Computed values

The (110) surface of SrCa4S5 (C2/m) (11.4 Å film) was studied in HISS, where its calculated direct band gap equals 3.248 eV. A (110) slab of La4AgAl (P4/mmm) (5.4 Å thick layer) was studied in r²SCAN+rVV10, where its surface energy per unit area equals 0.87 J/m2.